Computed values

At the HSE12s level, LiCa2NTe [C2/m] shows a theoretical band gap of 1.35 eV.